{"formula": "RbCsSeO3", "sg": "P-3m1", "xc": "r²SCAN", "highest vibration at Γ, without the longitudinal shift [cm⁻¹]": 810, "strongest Raman line between 120 and 400 cm⁻¹ [cm⁻¹]": 345, "scattering efficiency of the strongest Raman line between 120 and 400 cm⁻¹ [10⁻⁹ per cm and steradian]": 32.6, "scattering efficiency of all the Raman lines between 120 and 400 cm⁻¹, longitudinal ones aside [10⁻⁹ per cm and steradian]": 32.6, "share of the strongest Raman line between 120 and 400 cm⁻¹ in the spectrum's area [%]": 17}
{"formula": "Al2ScC2", "sg": "P-3m1", "xc": "r²SCAN", "density [g/cm³]": 3.51, "energy above competing phases [meV/atom]": 90, "cohesive energy [eV/atom]": 5.73, "states at Fermi level [per eV per atom]": 0.21}
{"formula": "ZnAg4TeO6", "sg": "P3112", "xc": "HSE", "formation energy [eV per atom]": -0.62}
{"formula": "ZnYON", "sg": "P3m1", "xc": "DD-r2SCANH with spin-orbit coupling", "excess of the least direct gap over the band gap by DD-r2SCANH [eV]": 0.00}
{"formula": "SnGeOF2", "sg": "C2/m", "xc": "rev-vdW-DF2", "volume [Å³ per atom]": 18.0}
{"formula": "KAlBr4", "sg": "P212121", "xc": "r²SCAN", "magnetic moment [μB per atom]": 0.00}
{"formula": "Ba2TaN3", "sg": "C2/c", "xc": "r2SCAN+rVV10 with independent particles and HSE06's gap, at 589 nm", "birefringence at 589 nm, if that lies below the direct gap": 0.068, "refractive index at 589 nm, if that lies below the direct gap": 2.51}
{"formula": "calcite-type GaBO3", "sg": "R-3c", "xc": "a calculation of effective masses (r2SCAN on HSE06's structure, without spin-orbit coupling)", "mean hole mass [mₑ]": 2.38, "density-of-states mass of the electrons [mₑ]": 0.66, "electron mass in the lightest direction [mₑ]": 0.46, "electron mass in the heaviest direction [mₑ]": 1.47, "electrons' distance to the next band at their edge [eV]": 2.31, "density-of-states mass of the holes [mₑ]": 10.46}
{"formula": "SrGeO3", "sg": "Pm-3m", "xc": "r²SCAN", "density-of-states mass of the electrons [mₑ]": 0.18, "electron mass in the lightest direction [mₑ]": 0.19, "electron mass in the heaviest direction [mₑ]": 0.19, "electrons' distance to the next band at their edge [eV]": 5.00, "density-of-states mass of the holes [mₑ]": 4.75, "hole mass in the lightest direction [mₑ]": 1.72}
{"formula": "Li5Ti2N7", "sg": "R-3m", "xc": "r2SCAN+D4", "formation energy [eV per atom]": -0.82}
{"formula": "Cu2Li2NaP2", "sg": "P63mc", "xc": "r²SCAN", "least plasma energy over polarisations [eV]": 0.25, "share of sunlight that a flat surface absorbs [%]": 54, "plasmonic quality −ε1/ε2 at 633 nm": 0.00, "reflectance at 633 nm [%]": 12, "transmittance of daylight through a film 10 nm thick [%]": 64, "contrast of the reflectance between polarisations at 633 nm [points]": 18}
{"formula": "KSb3O4Br2", "sg": "Amm2", "xc": "r²SCAN", "density [g/cm³]": 5.32, "energy above competing phases [meV/atom]": 51, "cohesive energy [eV/atom]": 3.63}